DFT results

Within r²SCAN+rVV10, P63/mmc Mg(0001) on F-43m ScPtSb(110) (remark: this method failed a lab check: work of separation) is found to have a work of separation per unit area of 1.60 J m⁻².